## Ba3Ag2Sn2 (001) surface (C2/m, No. 12), 7.8 Å thin film
r2SCAN+SOC results
remark: doubtful: it includes the strain energy of another functional's geometry
surface formation energy: 0.61 J m⁻²

## Mg2AgInTe4 (I-42m, No. 121), lead incorporated on the indium sublattice (Pb_In), 1 in every 5 substituted
r2SCAN+rVV10 results
total spin moment per cell: 1 μ_B
highest spin magnetic moment among all atomic sites: 0.125 μ_B

## In2GaP3 (C2/m, No. 12)
rMS-RPBEl results
calculated bandgap: 0.00 eV

## Ca2Ag (10-10) surface (P-62m, No. 189), 21.2 Å thin film
GGA-PBEsol results
remark: doubtful
N(E) within ~0.2 eV of E_F: 0.804 states/eV per atom

## CdAt3 (C2, No. 5), tellurium incorporated on the astatine sublattice (Te_At) (site 1 of 4), 1 in every 24 substituted
GGA-PBEsol results
substitution energy: 1.40 eV

## Cu2HgGeSe2Te2 (C2)
BEEF-vdW results
N(E) within ~0.4 eV of E_F: 0.146 states/eV per atom

## dinickel germanide (P63/mmc, No. 194), ruthenium incorporated on the germanium sublattice (Ru_Ge), 1 in every 12 substituted
GGA-PBEsol results
N(E) within ~0.4 eV of E_F: 0.716 states/eV per atom
spin polarization near the Fermi level: -1.50 %
total spin moment per cell: 1.192 μ_B
highest spin magnetic moment among all atomic sites: 0.543 μ_B

## Mg8La, (110) slab, ~14 Å thick ({100} of the parent cubic lattice)
GGA-PBEsol results
E_vac − E_F: 3.43 eV